crystal & system & theory & remark & shortest S(adsorbate)–W(surface) bond length [angstrom] & largest S(adsorbate)–W(surface) bond distance [angstrom] & vertical position with respect to the top non-H surface atom prior to adsorption [angstrom] \\
\hline
adsorbate-free W(110) & S atom (bonded to 4 W of the surface) of reacted SOCl2 (split into S (on W), O (on W) and 2 × Cl (on W)), coverage 0.88 per nm² & r2SCAN+rVV10 & other products may be lower & 2.39 & 2.78 & 1.7 \\